DFT results

Task: estimate the SevenNet-l3i5 (machine-learned potential) result for BiNiO3 (bismuth nickel oxide) (R3c, No. 161) (remark: doubtful: it relaxed to a cell whose proportions differ from the given one's by over 8%).
Answer: frequency of the lowest Γ-point optical mode (negative values denote imaginary frequencies) -437.7 cm^-1